Computed values

r²SCAN predicts that orthorhombic FeZn₂Al₄Ga₂ (space group Amm2) (remark: doubtful: the cell and its end members may not have kept one structure) has an energy of mixing from FeZn2Al6 and FeZn2Ga6 in the P-62m structure of -2.085 meV/atom.